First-principles data

Formula & Symmetry & Case & Functional & Result \\
\hline
Cs$_{2}$Sc$_{2}$ZrSe$_{6}$ & No. 12 & - & r2SCAN+rVV10 & electric field gradient (EFG) V$_{zz}$ at cesium nuclei -13.8 ×10²¹ V/m²; asymmetry parameter of the electric field gradient at Cs 0.00; Cs quadrupolar coupling constant C$_{Q}$ (absolute value) 1.14 MHz; highest pure quadrupole resonance frequency of cesium 0.245 MHz; electric field gradient (EFG) V$_{zz}$ at scandium nuclei -0.22 ×10²¹ V/m²; asymmetry parameter of the electric field gradient at Sc 0.12 \\
Ta2V3Ga & R-3m & - & DFT (r2SCAN) & partial DOS of Ta 5d states at E$_{F}$ per eV and Ta atom 0.75; partial DOS of V 3d states at E$_{F}$ per eV and V atom 1.24; partial DOS of Ga 4s states at E$_{F}$ per eV and Ga atom 0.023; partial DOS of Ga 4p states at E$_{F}$ per eV and Ga atom 0.13 \\
PaHfMoO6 & P-31c & - & r2SCAN+U & m* of holes parallel to the (001) plane 3.3 m_0 \\
HfGeAs & No. 129 & - & DFT (r2SCAN) & Ge quadrupolar coupling constant C$_{Q}$ (absolute value) 71.6 MHz; highest pure quadrupole resonance frequency of germanium 11.9 MHz; electric field gradient (EFG) V$_{zz}$ at arsenic nuclei 5.24 ×10²¹ V/m²; asymmetry parameter of the electric field gradient at As 0.00; As quadrupolar coupling constant C$_{Q}$ (absolute value) 39.4 MHz; highest pure quadrupole resonance frequency of arsenic 19.7 MHz \\
BaPbI & No. 166 & - & hybrid DFT (HSE06) & calculated band-gap energy (incl. SOC) 0.21 eV \\
Rb2SnI2Cl2 & I4/mmm & - & hybrid DFT (HSE06) & calculated E$_{g}$^dir 1.90 eV; calculated band-gap energy (incl. SOC) 1.72 eV; calculated E$_{g}$^dir (with SOC) 1.72 eV \\
MgPt$_{4}$Ga$_{2}$Al & No. 166 & - & DFT (r2SCAN) & Bader volume averaged over Mg sites 5.3 Å^3; Bader volume averaged over Pt sites 21.8 Å^3; Bader volume averaged over Ga sites 11.8 Å^3; Bader volume averaged over Al sites 4.5 Å^3 \\
Sr2CaPd7B2 & R-3m & - & DFT (r2SCAN) & formation enthalpy -0.63 eV/atom \\
Pt$_{2}$Ag$_{4}$Au$_{5}$ & No. 12 & - & DFT (r2SCAN) & number of electrons in occupied 5d states per Pt atom 9.1; E$_{F}$-referenced center of mass of the occupied Pt 5d partial DOS -2.64 eV; number of electrons in occupied 4d states per Ag atom 9.9; E$_{F}$-referenced center of mass of the occupied Ag 4d partial DOS -4.62 eV; number of electrons in occupied 5d states per Au atom 9.8; E$_{F}$-referenced center of mass of the occupied Au 5d partial DOS -4.33 eV \\
Ru$_{4}$RhAl$_{5}$ & No. 123 & - & DFT (r2SCAN) & ρ × λ (worst axis) 12.4 ×10⁻¹⁶ Ω m² \\
La$_{4}$Ge$_{3}$Si & No. 25 & - & DFT (r2SCAN) & electric field gradient (EFG) V$_{zz}$ at silicon nuclei -3.85 ×10²¹ V/m²; asymmetry parameter of the electric field gradient at Si 0.69 \\
Hf6CoSb2 & P-62m & 121Sb Mössbauer spectrum & DFT (r2SCAN) & Sb isomer shift relative to InSb 2.35 mm/s; Sb quadrupole interaction eQV_zz 1.12 mm/s; electric field gradient (EFG) V$_{zz}$ at antimony nuclei -2.56 ×10²¹ V/m²; asymmetry parameter of the electric field gradient at Sb 0.00 \\